Calculations on antimony-121 Mössbauer spectra of Ni₄ZnSb [C2/m, No. 12] with r2SCAN yield an isomer shift against InSb (Sb) of 3.32 mm/s, a quadrupole coupling (Sb) of -3.56 mm/s, a field gradient Vzz (Sb) of 8.12 ×10²¹ V/m² and a field gradient's asymmetry (Sb) of 0.01.